[r²SCAN+rVV10] Hf₀.₅Zr₀.₅O₂:Sn (Pca2₁, Sn on 6.25% of cation sites), (001) epitaxial film, +2% biaxial strain, alloy modeled by one Hf₁₅Zr₁₅Sn₂O₆₄ SQS: mean bond length of Zr = 2.154 Å